HSE06 on r2SCAN geometries gives an O atom (bonded to 2 In, 1 Ga and 1 Zn at 1.84 to 2.30 Å) in amorphous InGaZnO4 (cooled at 270 K/ps) (defect-free, quenched sample 2) (remark: such values missed their lab check; a learned potential made the glass) a ¹⁷O QCC (C_Q) of -3.16 MHz.